DFT results

According to MACE-MPA-0+D3(BJ) (machine-learned potential), BaPbSr2Ti4O12 [P4/mmm] (remark: doubtful: the cell and its end members may not have kept one structure) has an energy of mixing ΔE_mix (reference states: BaSrTi2O6 and PbSrTi2O6, both in space group P4/mmm) of -3.200 meV/atom.